Compound	Symmetry	Case	experimental value	Functional	Remark	Result
V2ZrO7	Pa-3	substitutional Lu impurity at the Zr site, 1 of 4 replaced	undoped V2ZrO7 (Pa-3): optical gap 2.05 eV (ceramic, 298 K, UV-vis absorption)	DFT-HSE06	-	calculated widest gap near the Fermi level 3.834 eV; calculated gap between filled and empty levels 0.000 eV; net spin moment of the cell 1 μB; largest spin moment on one atom 0.073 μB
MoAl2Sr3O9	P-3m1	neutral Mo on the Al site, 45-site supercell	-	DFT-PBEsol	-	calculated widest gap near the Fermi level 1.259 eV; calculated gap between filled and empty levels 0.000 eV
SiO2	I-42d	Fe substituting for Si, 12.5% Fe	undoped SiO2 (quartz, P3121): band gap 9.0 eV (approximate)	r²SCANh	-	calculated widest gap near the Fermi level 2.312 eV; calculated gap between filled and empty levels 1.871 eV; net spin moment of the cell 4 μB; largest spin moment on one atom 3.187 μB
cubic TiSrO3	Pm-3m	substitutional Te impurity at the Ti site, 1 of 7 replaced	undoped TiSrO3 (Pm-3m): band gap 3.2 eV (298 K)	DFT-HSE06	doubtful	calculated widest gap near the Fermi level 1.867 eV